{"compound": "TiGeSb2S6", "space_group": "P6322", "method": "optB86b-vdW", "average volume per atom [Å³ per atom]": 23.9}
{"compound": "cubic vanadium ditelluride", "space_group": "Pa-3", "method": "r2SCAN+rVV10", "mass density [g/cm^3]": 6.61, "E_coh [eV per atom]": 3.86}
{"compound": "monoclinic RuLi3O4", "space_group": "P2/c", "method": "DFT-r2SCAN", "magnetic moment per atom [μB/atom]": 0.00}
{"compound": "Pd3Te2", "space_group": "Cmcm", "method": "the RPA on formation and cohesion (on r2SCAN's orbitals)", "E_f (RPA) [eV per atom]": -0.34, "RPA cohesive energy [eV per atom]": 3.37}
{"compound": "monoclinic MnZn2O3", "space_group": "Cm", "system": "(110) slab", "method": "r2SCAN+U", "surface formation energy [J/m²]": 1.13}
{"compound": "Ni3Pd13Te2", "space_group": "C2/m", "method": "DFT-PBEsol", "average volume per atom [Å³ per atom]": 14.7}
{"compound": "trigonal Re2W3B4C3", "space_group": "P3m1", "method": "DFT-r2SCAN", "mass density [g/cm^3]": 14.23, "energy relative to the most stable decomposition products [meV per atom]": 45, "E_coh [eV per atom]": 7.49, "DOS at the Fermi level [per eV per atom]": 0.22}
{"compound": "GaMoSbSe5", "space_group": "P-3", "method": "r2SCAN+rVV10", "energy relative to the most stable decomposition products [meV per atom]": 65, "E_coh [eV per atom]": 3.69, "DOS at the Fermi level [per eV per atom]": 0.08}
{"compound": "tetragonal V2ZrMgGe2", "space_group": "I4mm", "method": "DFT-PBEsol", "shear modulus μ [GPa]": 46, "modulus of elasticity [GPa]": 123}
{"compound": "triclinic Cs8CrO5N9F", "space_group": "P1", "system": "(11-1) slab, no spin", "method": "r2SCAN+rVV10", "remark": "perhaps lowered by a distortion", "surface formation energy [J/m²]": 0.27}
{"compound": "monoclinic VTi3Mg2N6", "space_group": "P2/c", "method": "DFT-r2SCAN", "average volume per atom [Å³ per atom]": 9.6}
{"compound": "triclinic Al3SrB", "space_group": "P-1", "method": "DFT-r2SCAN", "magnetic moment per atom [μB/atom]": 0.00}
{"compound": "BaGeBi2", "space_group": "I-42d", "system": "(110) surface", "method": "r2SCAN+rVV10", "E_vac − E_VBM [eV]": 3.66}
{"compound": "orthorhombic TiZr2N4", "space_group": "Pnma", "method": "DFT-r2SCAN", "average volume per atom [Å³ per atom]": 13.5}
{"compound": "triclinic Bi5SrO9", "space_group": "P1", "method": "a test of r2SCAN+rVV10's magnetic order (no splitting calculated)", "remark": "not an altermagnet", "HSE06-calculated average altermagnetic (AM) splitting of opposite-spin bands [eV]": 0.000}
{"compound": "trigonal MgGeBi2", "space_group": "P-3m1", "method": "r2SCAN+rVV10", "average volume per atom [Å³ per atom]": 32.5}
{"compound": "monoclinic GaFeNiZnO5", "space_group": "Pm", "method": "r2SCAN+U", "formation energy per atom [eV per atom]": -1.67}
{"compound": "orthorhombic SiOSe", "space_group": "Cmc2_1", "system": "no spin", "method": "r2SCAN+rVV10", "theoretical minimum direct band gap [eV]": 4.08}
{"compound": "hexagonal Ru5Mg", "space_group": "P6_3/mcm", "method": "DFT-r2SCAN", "average volume per atom [Å³ per atom]": 13.9}
{"compound": "monoclinic Rh3O4F", "space_group": "Cm", "method": "DFT-r2SCAN", "mass density [g/cm^3]": 6.78, "energy relative to the most stable decomposition products [meV per atom]": 189, "E_coh [eV per atom]": 4.43}
{"compound": "tetragonal FeCuLuSrO5", "space_group": "P4mm", "method": "r2SCAN+U", "average volume per atom [Å³ per atom]": 12.2}
{"compound": "orthorhombic NiTa2O4Se2", "space_group": "Pmm2", "method": "r2SCAN+rVV10", "maximum magnetic moment on an individual atom [μB]": 0.96, "net magnetization [T]": 0.00, "unsigned degree of spin polarisation at EF [%]": 0.00, "E(lowest non-FM order) − E(FM) [meV per magnetic atom]": -46}
{"compound": "tetragonal BaCs2I4", "space_group": "I-42d", "method": "DFT-HSE06", "theoretical band gap Eg [eV]": 4.63}
{"compound": "monoclinic CuCa2TeO6", "space_group": "P2_1/c", "method": "DFT-r2SCAN", "remark": "not an altermagnet", "transport spin polarization for the optimal current direction [%]": 0.00, "largest altermagnetic splitting between spin-up and spin-down bands [eV]": 0.00, "mean altermagnetic band splitting [eV]": 0.000}